Computed values

Crystal & Symmetry & System & Theory & Remark & Result \\
\hline
sphalerite (ZnS) & - & Re substitutional on Zn & G0W0 from r²SCAN + r²SCAN relaxation energies & spin-orbit coupling matters here, and is left out; less sure for a partly filled d or f shell; the host's gap may be too narrow; not converged with the cell's size; not checked against measurements & double donor level (2+/+) above Ev 1.12 eV; donor level (+/0) above Ev 2.61 eV \\
Al7BN8 & Cm & Pb on Al's site, an ordered alloy, on the 4b site with 4 N neighbours at a mean 1.90 Å & HSE06 & spin-orbit coupling matters here, and is left out; the host's gap may be too narrow; this method missed its lab check & donor level (+/0) above Ev 3.19 eV; donor level (+/0) below Ec 1.86 eV; acceptor level (0/−) above Ev 3.43 eV; acceptor level (0/−) below Ec 1.61 eV \\